| Compound | Case | Theory | Remark | Result |
|---|---|---|---|---|
| one NH3 on free-standing 1L h-BN with a ring hexavacancy (6 edge atoms, one H each) | - | rev-vdW-DF2 on r2SCAN+rVV10 geometries | r2SCAN+rVV10 missed its lab check on the few such cases measured; the molecule can also react with the sheet | adsorption energy E_ads in the physisorbed state (negative when bound) -0.216 eV |
| amorphous InGaZnO4 quenched at 3 K/ps | O atom (bonded to 2 In and 2 Zn; 3.80 Å from the defect) at an O vacancy holding two H (charge +2; as one H on metal and a hydroxyl; the missing O was bonded to 2 In, 1 Ga and 1 Zn; nearest metals Ga at 1.9 Å, Zn at 2.1 Å, In at 2.3 Å, In at 2.5 Å and Zn at 3.3 Å) | r2SCAN | not checked against measurements; a learned potential made the glass; without the cell's charged background, about 0.2 eV higher per unit of positive charge; with the core hole its sign may differ | initial-state contribution to the O 1s binding energy shift from the average over O atoms in the defect-free film -0.37 eV; initial-state O 1s core-level binding energy shift relative to the same atom in the defect-free structure 0.22 eV |
| an O vacancy with 2 N in place of 2 O beside it near the interface of amorphous Al2O3 on amorphous InGaZnO4 | 0.2 Å into the amorphous InGaZnO4 from interface 1 | TASK | one site in one model; one charge is only metastable; the same calculation in HSE06 missed its lab check | thermodynamic charge-state transition energy (0/-1) measured from the valence band top of amorphous InGaZnO4 3.13 eV; thermodynamic charge-state transition energy (0/-2) measured from the valence band top of amorphous InGaZnO4 2.70 eV |
| sinoite (Si2ON2) | As substitutional on N | DD-RSH-CAM | this charge state isn't settled | shortest As–Si bond length, q = -3 2.18 Å; As dopant offset from the lattice site at q = -3 2.22 Å |
| α-cristobalite SiO2(101) with 4.9 single silanols per nm² | band of the Si-H stretch of SiH3 bonded to O (3 modes per cell) at the reacting site after the step O-H* + SiH3(NiPr2) → O-SiH3* + HNiPr2, 1.6 nm² cell | PBEsol | such values missed their lab check in r2SCAN+rVV10; the product may have lower forms | intensity-weighted ⟨ν̃_harm⟩ 2135 cm⁻¹ |
| bare NiO(100) | etch step HBr(g) → Br (on 1 Ni) + H (on 1 O) (HBr splitting its H-Br bond, starting over Ni and O), 1.38 nm² cell | RPBE//r2SCAN+rVV10 | not checked against measurements; no Hubbard U | reaction energy relative to the separated reactants -0.79 eV |
| clean (010)-oriented α-MoO3 slab | ligand transfer O* + BBr3 → O-BBr2* + Br*, which hands Br to a top Mo atom (originally bonded to 6 O), simulation cell with a 1.29 nm² cross-section parallel to the surface | rev-vdW-DF2//r2SCAN+rVV10 | not checked against measurements; its electronic state is in doubt; the slab may be too thin | binding energy of the reactant on the surface before reaction (negative if bound) -0.30 eV |
| lutetium-doped Ga0.75Sc0.25N, rocksalt phase, doping level 2.08% of cation sites | σ = 0, single SQS configuration, Ga35Sc12LuN48 | r2SCAN+rVV10 | - | volume per cation site 19.91 Å3 |
| gaseous 1,3,5-C6H3F3 | name: 1,3,5-trifluorobenzene | PBE0-D3(BJ)//ωB97X-D3(BJ) | not checked against measurements; the ion is at best metastable | first VDE of the corresponding monoanion 0.58 eV |
| bare Pt(111) | reaction Mo(MeCp)(CO)2(NO) → Mo(MeCp)(CO)2* + NO* (Mo(MeCp)(CO)2(NO) = dicarbonyl(methylcyclopentadienyl)(nitrosyl)molybdenum), 1.07 nm² cell | optB88-vdW//r2SCAN+rVV10 | not checked against measurements; its electronic state is in doubt | final-state energy with products adsorbed, relative to reactants at infinite separation -3.08 eV |
| (0001)-oriented β-Si3N4 covered by NH2 and NH species at respective areal densities of 6.0 and 6.0 per nm² | etch step (*N)2(*NH)Si(CF3) + HF(g) → (*N)2SiF(CF3) + *NH2 (HF breaking the Si-N back bond (to *NH)), computational cell spanning 1.50 nm² in the surface plane | rev-vdW-DF2//r2SCAN+rVV10 | r2SCAN+rVV10 missed its lab check on barriers; a higher saddle may lie on the way | barrier height ΔE‡ above the adsorbed pre-reaction complex 1.91 eV; transition-state energy relative to the separated reactants 1.27 eV; reverse activation energy from an intermediate 0.42 eV |
| gas-phase reaction Nb(CH3)3Cl2 → Nb(CH3)Cl2 + C2H6 | - | RPBE//PBE0-D3(BJ) | not checked against measurements | reaction enthalpy Δ_rH at T = 298 K 63.8 kJ/mol |
| a-Al2O3 with a surface OH coverage of 7.2 per nm² | reaction [C6H13S]* + Mo(CO)6 → [C6H13S]Mo(CO)5* + CO at a full inhibitor layer of hexanethiol (bound by HexSH + OH* → C6H13S* + H2O; 4.5 per nm²), 1.11 nm² supercell, gas pressure 10 Pa | transition-state theory on optB88-vdW//r2SCAN+rVV10 | not checked against measurements; from a constrained structure, not a true saddle; one patch of a glass that a learned potential made; the slab has a lower form; with estimated vibrations | Arrhenius activation energy of the surface reaction starting from the adsorbed state at 250 °C 2.93 eV; log10 of the first-order rate constant for reaction of the adsorbed species, in s⁻¹, at 250 °C -16.0; log10(k_−1/s⁻¹) for the reverse step at 250 °C 1.4; log10 of the reaction probability at 250 °C -27.5 |
| HF-assisted water attack on SiH2(SiH3)–Cl (molecular model of halogen-etched silicon) with Si–Cl bond rupture in aqueous solution | 3 extra explicit H2O, [etchant] = 1 M, associative pathway | r2SCAN-D4/SMD//B3LYP-D4 | this method missed its lab check | Gibbs free energy of the reactant complex relative to the separated reactants at 25 °C 28.3 kJ/mol; relative Gibbs energy of the intermediate adduct (25 °C, separated reactants taken as zero) 22.2 kJ/mol; ΔG‡ of the second TS (Si–Cl scission with H transfer, 25 °C) measured from the separated reactants 24.9 kJ/mol; product-complex free energy at 25 °C, referenced to the free reactants 0.8 kJ/mol |
| MoOCl4 on a (2×1)-O overlayer at threefold hollows on Mo(110), θ_O = 1/2 ML | not dissociated, surface concentration 0.89E14 cm-2 | r2SCAN+rVV10 | partly dissociated, with a bond stretched by over 18%; at best metastable, as a reacted form is lower in r2SCAN+rVV10 | substrate deformation energy E_def,sub 0.31 eV; E(adsorbate in adsorbed geometry) − E(relaxed free adsorbate) 3.85 eV; interaction term of the adsorption energy, with adsorbate and surface in their deformed geometries -7.57 eV; nonlocal correlation contribution to the adsorption energy (dispersion) -0.74 eV; change in zero-point vibrational energy on adsorption 0.00 eV; highest adsorbate harmonic frequency 526 cm⁻¹ |
| aluminum (111) surface, bare before adsorption, with 21.8 × 10¹⁴ F atoms/cm² adsorbed | reaction F(g) → F(surface), simulation cell with a 0.83 nm² cross-section parallel to the surface | RPBE//r2SCAN+rVV10 | r2SCAN+rVV10 missed its lab check; a rebuilt layer, which a real surface needn't reach | integral reaction energy at this coverage, averaged from zero coverage -5.16 eV |